According to r2SCAN, Co5N (space group I4/m) has a largest atomic moment of 1.77 μB, a magnetisation of 1.61 T, a size of the spin polarisation at Fermi level of 36 % and a lead of parallel spins over the best other order of 75 meV per magnetic atom.

At the r²SCANh level, rhombohedral LaLu3O6 (space group R-3, rhombohedral) shows a calculated least direct gap of 5.53 eV, a density of 8.76 g/cm³ and an energy above competing phases of 66 meV/atom.

According to r²SCAN+U fit to orders, Monte Carlo, monoclinic RbMnF4 (space group C2/m, monoclinic) (transition: Curie) has a Curie temperature by the fit to orders of 73 K.

According to r2SCAN, tetragonal LuRhB (space group I4_1md, tetragonal) has a net moment of 0.00 μB/atom.

At the r²SCAN+rVV10 level, tetragonal nickel selenide (NiSe) (space group P4/nmm, tetragonal) shows a net moment of 0.00 μB/atom.

At the r2SCAN level, CaVO3 (space group Pnma) shows a shear modulus of 43 GPa and a Young's modulus of 111 GPa.

According to r²SCAN+U, Co2As2O5 (space group C2) has a largest atomic moment of 2.48 μB, a magnetisation of 0.00 T and a lead of parallel spins over the best other order of -32 meV per magnetic atom.

At the r²SCAN+D4 level, monoclinic (N2S3)(AsF6)2 (space group C2, monoclinic) shows a volume of 14.4 Å³/atom.